ordered Hf₀.₅Ti₁.₅Pd (space group P4mm) by r2SCAN => σ_abs/V for a small spherical nanoparticle in water at λ = 400–700 nm 15 μm²/μm³, σ_abs/V for a small spherical nanoparticle in water at λ = 700–1350 nm 3.8 μm²/μm³
CaScCu₂Si₂ (calcium scandium copper silicide) (space group P3̄m1) by r2SCAN => atomic volume 17.6 Å^3/atom